Calculated properties

formula, space group, system, method, remark, result
Nb4Ru5Zn(110) surface, #123, 4.4 Å slab, HSE06, -, calculated energy band gap 0.00 eV
GeSbTe, #52, "ultrathin sheet, number of layers: 2", r²SCAN+D3(BJ), doubtful, directional harmonic mean hole mass ⟨1/m_h*⟩⁻¹ 0.896 mₑ